Simulation summary

Task: estimate the HSE06+SOC result for electron transport in Bi2O6S in #15.
Answer: Seebeck coefficient at 300 K (doping 1e+18 per cm³) -536 μV/K, Seebeck coefficient at 300 K (doping 1e+19 per cm³) -340 μV/K, Seebeck coefficient at 300 K (doping 1e+20 per cm³) -160 μV/K and Seebeck coefficient at 300 K (doping 1e+21 per cm³) -65 μV/K

Task: estimate the r²SCAN+SOC result for holes in Na2BeF4 (sodium tetrafluoroberyllate) in #14 (remark: The holes are so heavy that they may hop rather than move in bands, which the calculation assumes).
Answer: Seebeck coefficient at 300 K (doping 1e+18 per cm³) 859 μV/K, Seebeck coefficient at 300 K (doping 1e+19 per cm³) 661 μV/K, Seebeck coefficient at 300 K (doping 1e+20 per cm³) 463 μV/K and Seebeck coefficient at 300 K (doping 1e+21 per cm³) 266 μV/K

Q: What does HSE06+SOC give for electron transport in Cs2TiCl6 (cesium hexachlorotitanate) in #225?
A: The Seebeck coefficient at 300 K (doping 1e+18 per cm³) is -734 μV/K, the Seebeck coefficient at 300 K (doping 1e+19 per cm³) is -535 μV/K, the Seebeck coefficient at 300 K (doping 1e+20 per cm³) is -338 μV/K and the Seebeck coefficient at 300 K (doping 1e+21 per cm³) is -146 μV/K.

Q: What does r²SCAN+SOC give for holes in CuS2F in #20 (remark: The undoped crystal's own electrons and holes change the coefficient by 10 μV/K or more up to 10²¹ per cm³ at 300 K, up to 10²¹ at 600 K and up to 10²¹ at 900 K, and the second set's often at heavier doping and lower temperature too. Those values, of which some even have their sign reversed, hang on the overlap, and on giving electrons and holes the same relaxation time. r2SCAN can close a real gap. HSE06 gives these bands no gap)?
A: The Seebeck coefficient at 300 K (doping 1e+18 per cm³) is -4 μV/K, the Seebeck coefficient at 300 K (doping 1e+19 per cm³) is -4 μV/K, the Seebeck coefficient at 300 K (doping 1e+20 per cm³) is -4 μV/K and the Seebeck coefficient at 300 K (doping 1e+21 per cm³) is -2 μV/K.